According to r2SCAN meta-GGA, an O atom (bonded to 3 Ga at 1.86 to 1.94 Å) (the higher in coupling of 2 such) in amorphous indium-gallium oxide (1:5 In:Ga) (undefected host, quenched structure no. 7) (remark: such values missed their lab check; a learned potential made the glass) has a ¹⁷O quadrupolar coupling constant C_Q of 5.31 MHz and an EFG asymmetry parameter η of 0.69.

According to r2SCAN molecular dynamics, the recoil ejection of SiF from the surface of Si0.5Ge0.5(100)-(2×1) with one H on each dimer atom, then H replaced by F at 1.6 per nm² (Si at z_top − 1.55 Å (z_top = highest atom), SiF kicked as one unit along the outward normal, bonded to the surface via 1 Si-Si and 2 Si-Ge, A = 1.22 nm², T = 0 K, 7.872 eV recoil, single trajectory) has an upward displacement of the SiF after 10.3 fs of 0.57 angstrom, an upward displacement of the SiF after 19.3 fs of 1.01 angstrom, an upward displacement of the SiF after 32.8 fs of 1.54 angstrom, an upward displacement of the SiF after 47.8 fs of 2.04 angstrom, an upward displacement of the SiF after 64.3 fs of 2.52 angstrom and an upward displacement of the SiF after 83.8 fs of 3.01 angstrom.

According to harmonic transition-state theory on rev-vdW-DF2, the reaction AlH3(N(CH3)3)* → AlH3* + N(CH3)3* on Al-terminated θ-CuAl2(001) precovered with 3.3 (Cp) per nm² (1.83 nm² of surface per periodic cell) (remark: this method missed its lab check on clean surfaces' barriers; the surface itself rearranges; an adsorbed state may be short-lived; the barrier may be far too high, as the path may not begin at the reactant's lowest pose; the saddle has no imaginary mode on a rigid slab; the layer rearranges into a higher form than its reference, and a lower one may exist; the search may have missed a lower arrangement of the layer; may be too fast, as any rise to the separated fragments isn't counted) has a log₁₀ of the forward rate constant k_f (s⁻¹) at 200 °C of 3.8, a log₁₀ of the forward rate constant k_f (s⁻¹) at 300 °C of 5.5 and a log₁₀ of the forward rate constant k_f (s⁻¹) at 400 °C of 6.6.

According to r2SCAN+rVV10 on r2SCAN geometries, the recoil ejection of SiI from the surface of Si(100)-(2×1):H surface (one H per dimer atom) after substitution of I for H at 5.1 sites/nm² (surface-normal impulse toward the vacuum on all of SiI, linked to the slab by 3 Si–Si bonds, its Si located 2.35 Å below the uppermost atom, 1.18 nm² cell at 0 K) (remark: the same calculation in r2SCAN missed its lab check on differences between elements' cohesive energies) has a rigid separation energy of neutral SiI from the surface (no atoms relaxed) of 6.45 eV.

According to LAK on r2SCAN geometries, an O atom (bonded to 1 Ga and 3 Zn; 3.70 Å from the defect) at an O vacancy (charge 0; the missing O was bonded to 1 Ga and 3 Zn; nearest metals Zn at 1.5 Å, Ga at 2.2 Å, Zn at 2.4 Å, Zn at 2.6 Å and Ga at 3.1 Å) in amorphous In-Ga-Zn-O (In:Ga:Zn = 1:3:6) (remark: such values missed their lab check; a learned potential made the glass; it may ionize in a larger cell) has a ¹⁷O quadrupolar coupling constant C_Q of 2.82 MHz.

At the r2SCAN+rVV10 level, the band of the W-F stretch of F bonded to W (mixed with the bend of OH bonded to two Zn; the lower in wavenumber of 2 such; 2 modes per cell) at the reacting site after the step O-H* + WF6 → O-WF5* + HF on amorphous InGaZnO4 with 6.9 OH/nm² (cell covering 1.2 square nanometres) (remark: not checked against measurements; one small patch, and a learned potential made the glass; the product may have lower forms) shows an infrared band strength per cell for out-of-plane polarisation of 31 km/mol.

At the HSE06 hybrid DFT level, an O atom (bonded to 1 Si at 1.69 Å and 2 Hf at 2.14 to 2.19 Å; 2.7 Å from the defect's centre; 0.1 Å into the monoclinic HfO2 from the interface) at an O vacancy with added N (charge -1; 0.3 Å into the monoclinic HfO2 from the interface) in a stack of HfO2 (monoclinic, (001) orientation) on SiO2 (amorphous) (remark: one small model of the interface) shows a ground-state intrinsic atomic orbital charge q_IAO of O of -0.85 e.

At the r2SCAN+rVV10 level, the band of the O-H stretch of OH bonded to two Hf (3 modes per cell) at the reacting site before the step O-H* + MoO2Cl2 → O-MoO2Cl* + HCl on hydroxylated monoclinic HfO2(001), with 7.6 bridging OH per nm² (1.1 nm² cell) (remark: such values missed their lab check in r2SCAN+rVV10) shows an intensity-weighted ⟨ν̃_harm⟩ of 3819 cm-1, an anharmonic wavenumber estimated from a Morse potential of 3633 cm-1 and a harmonic wavenumber ν̃ of the deuterated analogue (D instead of H) of 2780 cm-1.

At the DFT (PBEsol) level, the band of the O-H stretch of weakly hydrogen-bonded OH bonded to Si (one mode per cell) at the reacting site after the step O-H* + Si(nPr)(OMe)3 → O-Si(OMe)3* + C3H8 on α-cristobalite SiO2(101) with 4.9 single silanols per nm² (1.6 nm² cell) (remark: the product may have lower forms) shows a mean bond length ⟨r⟩ of the stretching bonds of 0.981 angstrom.

At the rev-vdW-DF2 level, one Nb-for-Si substitution 4.1 Å deep in NbSi2(10-12) with Si termination shows a Δz of Nb from the topmost clean-surface atoms (positive outward) of -3.99 angstrom, a Nb displacement from the ideal lattice site of 0.22 angstrom, a d_min(Nb–Si) of 2.67 angstrom, a Nb-to-nearest-Nb distance of 2.70 angstrom, a Bader charge on Nb of 0.58 e and a maximum displacement of the host atoms of 0.25 angstrom.

At the rev-vdW-DF2 level, Ni_i (intralayer) in free-standing monolayer 1T-SnS2 (remark: the same atoms are lower as another defect; a charge between them is left out, and may be lower; such values missed their lab check) shows a (2+/0) transition level above the valence band of 0.00 eV and a (2+/0) transition level below the conduction band of 1.49 eV.

At the HSE06 hybrid DFT level, a Ba-on-Zr substitution in monoclinic O2Zr (spin magnetic moments of 1 and 0 μB in charge states +1 and 0, respectively) (remark: the same atoms are lower as another defect; such values missed their lab check) shows an effective vibrational energy ħΩ of the charge +1 state along the +1/0 configuration coordinate of 35 meV, a lattice relaxation energy in charge state 0, starting from the relaxed structure of charge state +1 of 1.46 eV, a Huang–Rhys factor in charge state 0, starting from the geometry of charge state +1 of 34, an effective vibrational energy ħΩ of the charge 0 state along the +1/0 configuration coordinate of 38 meV and a luminescence band width at 0 K for capture of an electron by the defect with charge +1 of 0.64 eV.

According to r2SCAN meta-GGA, the C–Se complex (C_P–Se_P) in InP (charge 0, atom: In with 1 C at 2.20 Å, 2 P at 2.58 Å and 1 Se at 2.80 Å, 2.2 Å from the defect) has a ground-state Bader charge of In of 0.91 e and a Δq_Bader(In) relative to the pristine bulk of 0.09 e.

According to PBEsol on r2SCAN geometries, Pt interstitial migration in AlNTi2 (P63/mmc, no. 194) (remark: not checked against measurements) has a barrier to migration parallel to the (001) plane of 0.29 eV and a highest saddle-point energy along the Pt diffusion path relative to bulk Pt of 0.65 eV.

According to HSE06 on r2SCAN geometries, a Zn atom (bonded to 4 O; 2.48 Å from the defect) at interstitial H (charge +1; as a hydroxyl; nearest metals Zn at 2.4 Å, Zn at 2.4 Å, Zn at 2.5 Å, Zn at 2.5 Å and Zn at 2.7 Å) in amorphous gallium-zinc oxide (1:5 Ga:Zn) (remark: such values missed their lab check; a learned potential made the glass) has a ⁶⁷Zn quadrupole coupling C_Q (eQV_zz/h) of 20.0 MHz.

According to r2SCAN meta-GGA, an O atom (bonded to 1 In and 3 Zn; 3.76 Å from the defect) (the lower in coupling of 2 such) at an O vacancy (charge 0; the missing O was bonded to 1 In and 3 Zn; nearest metals Zn at 1.7 Å, In at 2.4 Å, Zn at 2.4 Å, Zn at 2.7 Å and Zn at 3.0 Å) in amorphous In-Zn oxide (In:Zn = 1:2) (remark: such values missed their lab check; a learned potential made the glass) has a ¹⁷O quadrupolar coupling constant C_Q of 2.60 MHz and an EFG asymmetry parameter η of 0.03.